r²SCAN shifted to the HSE06 gap predicts that Rb2Pu3VO12 [P1] has a refractive index for 589 nm light polarised at an angle of 38° to the a-axis of 1.96, a refractive index at 589 nm in a direction 51° from the b axis of 2.08 and a refractive index n for 589 nm light polarised at 8° to the c axis of 2.16.
r²SCAN shifted to the HSE06 gap predicts that Pb2Ge(SeO3)4 [P21/c] has a refractive index for 589 nm light polarised parallel to the b-axis of 2.03, a refractive index n for 589 nm light polarised at 32° to the c axis of 2.04 and a refractive index for 589 nm light polarised at an angle of 39° to the a-axis of 2.09.
r²SCAN+rVV10 shifted to the HSE06 gap gives Rb2Cd3Br8 [C2/m] an index of refraction at 589 nm approximately perpendicular to the bc-plane of 1.83, a refractive index n for 589 nm light polarised at 3° to the c axis of 1.84 and a refractive index for 589 nm light polarised parallel to the b-axis of 1.85.
r²SCAN+rVV10 shifted to the HSE06 gap gives Ba2MnSe3 [Pnma] a na(589 nm) of 2.46, a refractive index for 589 nm light polarised parallel to the b-axis of 2.50 and a refractive index along the c axis at 589 nm of 2.47.
r²SCAN shifted to the HSE06 gap predicts that Al8Ta6O27F [P1] has a refractive index n for 589 nm light polarised at 28° to the c axis of 1.78, a refractive index for 589 nm light polarised at an angle of 20° to the a-axis of 1.83 and a refractive index at 589 nm in a direction 47° from the b axis of 1.87.
r²SCAN+rVV10 shifted to the HSE06 gap predicts that FrBiTe2 [R-3m] has an ordinary-ray index of refraction at a wavelength of 589 nm of 5.04 and a refractive index along the c axis at 589 nm of 3.81.
r²SCAN+U shifted to the HSE06 gap gives Co4Ta2O9 [P-3c1] an ordinary-ray index of refraction at a wavelength of 589 nm of 2.20 and a refractive index along the c axis at 589 nm of 2.11.
r²SCAN shifted to the HSE06 gap predicts that LaIO5 [C2/c] has a refractive index for 589 nm light polarised parallel to the b-axis of 1.92, a refractive index along the c axis at 589 nm of 1.94 and a refractive index at 589 nm normal to the bc plane of 1.97.
r²SCAN+U shifted to the HSE06 gap predicts that NaCoAsCl6 [P312] has an ordinary-ray index of refraction at a wavelength of 589 nm of 2.08 and a refractive index along the c axis at 589 nm of 2.01.
r²SCAN+rVV10 shifted to the HSE06 gap gives Sr5Sn2Te2 [Cmce] a na(589 nm) of 3.59, a refractive index for 589 nm light polarised parallel to the b-axis of 5.85 and a refractive index along the c axis at 589 nm of 6.03.
r²SCAN+rVV10 shifted to the HSE06 gap gives RaAg2GeSe4 [I222] a na(589 nm) of 2.91, a refractive index for 589 nm light polarised parallel to the b-axis of 2.90 and a refractive index along the c axis at 589 nm of 2.69.
r²SCAN+rVV10 shifted to the HSE06 gap gives KNpBr6 [C2/m] a refractive index for 589 nm light polarised at an angle of 4° to the a-axis of 2.21, a refractive index for 589 nm light polarised parallel to the b-axis of 2.22 and a RI at 589 nm (close to the ab-plane normal) of 2.27.